[PBEsol ΔSCF on r²SCAN+rVV10 geometries] bare Co(0001), surface Co atom (bonded to H and 9 Co; level with the adsorbate-free surface's top heavy atom; one of 2 alike) beside reacted SiH(NMe2)3 (split into C6H18N3Si (on Co) and H (on Co)), coverage 1.19 per nm² (remark: its lab check passed, but had no case like this; other products may be lower; about the mean of a spin-split line): binding energy offset of the cobalt 2p3/2 photoemission peak from the substrate's own peak = -0.17 eV